r²SCAN run on MgZnGe2O6 [C2/c, monoclinic] (remark: doubtful) finished: reciprocal of the direction-averaged inverse hole effective mass = 2.446 m_e